{"formula": "hexagonal perovskite rubidium magnesium hydride", "xc": "HSE06", "calculated least direct gap [eV]": 3.97}
{"formula": "TiW3", "sg": "Immm", "case": "(011) surface", "xc": "r2SCAN", "surface energy [J/m²]": 3.33}
{"formula": "copper disulfide", "sg": "Pnnm, no. 58", "xc": "vdW-DF3-opt2", "magnetic moment [μB per atom]": 0.00}
{"formula": "La1 O6 Sb1 Ti1", "sg": "P6322, no. 182", "xc": "PBEsol", "mean linear thermal expansion at 300 K in the full quasi-harmonic approximation by PBEsol [10⁻⁶/K]": 4.8, "share of the positive part of the expansion at 300 K that modes with a negative Grüneisen parameter cancel, by PBEsol [%]": 6}
{"formula": "Ni1 O5 Pd4", "sg": "P42/m, no. 84", "case": "temperature: 300", "xc": "HSE06", "remark": "without scattering by spins, k-mesh untested", "lattice thermal conductivity in its best direction at 300 K by the Boltzmann equation in HSE06 [W/(m K)]": 61.58, "mean lattice thermal conductivity with one isotope of each element at 300 K by the Boltzmann equation in HSE06 [W/(m K)]": 62.53, "lattice thermal conductivity along a at 300 K by the Boltzmann equation in HSE06 [W/(m K)]": 55.11, "lattice thermal conductivity along b at 300 K by the Boltzmann equation in HSE06 [W/(m K)]": 55.11, "lattice thermal conductivity along c at 300 K by the Boltzmann equation in HSE06 [W/(m K)]": 61.58}
{"formula": "Ge2 N7 Ti4", "sg": "P-3m1, no. 164", "xc": "r²SCAN, for the best-conducting or the mean polarisation", "energy of the lowest plasmon for the best-conducting or the mean polarisation [eV]": 1.85}
{"formula": "WC-type tantalum arsenide", "xc": "r²SCAN+rVV10", "magnetic moment [μB per atom]": 0.00}
{"formula": "Ni3Cu2P8", "sg": "P-1", "xc": "HSE06", "calculated least direct gap [eV]": 0.43}
{"formula": "Sc2Tc3Si", "sg": "R-3m", "case": "spin-orbit: if heavy", "xc": "r2SCAN", "logarithmic mean energy of the phonons that couple in r2SCAN, with any correction for spin-orbit coupling [meV]": 20.0, "London penetration depth without defects [nm]": 49, "coherence length without defects in r2SCAN, with any correction for spin-orbit coupling [nm]": 1281, "product of λ and the phonons' mean square energy in r2SCAN, with any correction for spin-orbit coupling [meV²]": 210}
{"formula": "K2 Pr1 S4 Sb1", "sg": "P2/c, no. 13", "xc": "r²SCAN+rVV10", "density [g/cm³]": 3.55, "energy above competing phases [meV/atom]": 28}
{"formula": "Ba1 Si1 Zn1", "sg": "P4/nmm, no. 129", "xc": "rev-vdW-DF2", "formation energy [eV per atom]": -0.39}
{"formula": "Ge1 Sn2 Te3", "sg": "P3m1, no. 156", "case": "temperature: 300", "xc": "Boltzmann equation in r²SCAN", "mean lattice thermal conductivity at 300 K by the Boltzmann equation in r2SCAN [W/(m K)]": 1.13, "lattice thermal conductivity in its worst direction at 300 K by the Boltzmann equation in r2SCAN [W/(m K)]": 0.80, "ratio of the best direction's lattice thermal conductivity to the worst's at 300 K by the Boltzmann equation in r2SCAN": 1.63, "mean width of the phonons, as a share of their frequency, at 300 K by the Boltzmann equation in r2SCAN [%]": 3.98, "share of the lattice thermal conductivity that is tunnelling between modes at 300 K by the Boltzmann equation in r2SCAN [%]": 16.34}